| formula | space group | functional | remark | net moment [μB per atom] |
|---|---|---|---|---|
| Ba3Y4O9 | R32, rhombohedral | r2SCAN meta-GGA | - | 0.00 |
| RbInO2 | R-3m, rhombohedral | r2SCAN meta-GGA | - | 0.00 |
| B2 RhGa | Pm-3m, cubic | r2SCAN meta-GGA | - | 0.00 |
| Li4Ta3NbO12 | R3 | r2SCAN meta-GGA | - | 0.00 |
| CoGaGe2 | Cmcm, orthorhombic | r2SCAN meta-GGA | - | 0.00 |
| hexagonal Ni3Sn | - | r2SCAN meta-GGA | - | 0.00 |
| Hf2N | P42/mnm | r2SCAN meta-GGA | - | 0.00 |
| L12 Fe3Ga | - | r2SCAN meta-GGA | - | 1.82 |
| Mn3N | P6322 | r2SCAN meta-GGA | - | 0.00 |
| Hf3C2S | P63/mmc, hexagonal | r2SCAN meta-GGA | - | 0.00 |
| Ca3PI3 | I4132 | r2SCAN+rVV10 | - | 0.00 |
| SrPtGa | Pnma, orthorhombic | r2SCAN meta-GGA | - | 0.00 |
| SrCaAl4 | Imm2, orthorhombic | DFT (PBEsol) | - | 0.00 |
| dihafnium selenide (Hf2Se) | P63/mmc, hexagonal | r2SCAN meta-GGA | - | 0.00 |
| AgCuInGaTe4 | I-4, tetragonal | r2SCAN meta-GGA | - | 0.00 |
| RaCa2O3 | P-3m1 | r2SCAN meta-GGA | - | 0.00 |
| Ga4GeSb2Se | I-42m, tetragonal | r2SCAN+rVV10 | - | 0.00 |
| titanium aluminum carbide 312 MAX phase | - | r2SCAN meta-GGA | - | 0.00 |
| MnFe4Ga | P-1, triclinic | r2SCAN meta-GGA | - | 2.31 |
| HfZrN2 | P4/mmm, tetragonal | r2SCAN meta-GGA | - | 0.00 |
| BaAg2In5 | Immm, orthorhombic | r2SCAN meta-GGA | - | 0.00 |
| Sc3InO | Pm-3m | r2SCAN meta-GGA | - | 0.00 |
| strontium zinc oxide (SrZnO2) | P3121, trigonal | r2SCAN meta-GGA | - | 0.00 |
| magnesium metaborate (MgB2O4) | C2/c, monoclinic | r2SCAN meta-GGA | - | 0.00 |
| calcite-type GaBO3 | R-3c | r2SCAN meta-GGA | - | 0.00 |
| Ga4SiO8 | C2/m, monoclinic | r2SCAN meta-GGA | - | 0.00 |
| Cs2MgSn | Cmcm, orthorhombic | r2SCAN meta-GGA | - | 0.00 |
| Ta3VC4 | Pm-3m, cubic | r2SCAN meta-GGA | - | 0.00 |
| B1 tantalum carbide | - | r2SCAN meta-GGA | - | 0.00 |
| KCaAl2F9 | C2221, orthorhombic | r2SCAN meta-GGA | - | 0.00 |
| Ni2MnTe3 | P21/m, monoclinic | r2SCAN meta-GGA | the magnetic order is undecided | 0.00 |
| cubic bismuth stannate | - | r2SCAN meta-GGA | - | 0.00 |